Computed values

InGaZnO₄ in the amorphous phase, Ga atom (bonded to 4 O and 1 H; to 4 O without the defect; 2.07 Å from the defect) at interstitial H (charge -1; as H on metal; nearest metals Ga at 1.6 Å, Ga at 2.1 Å, Zn at 3.3 Å, In at 3.3 Å and Ga at 3.3 Å) by HSE06 on r²SCAN geometries (remark: such values missed their lab check; a learned potential made the glass; usually not the lowest form at this charge) → quadrupole coupling C_Q of ⁷¹Ga 20.3 MHz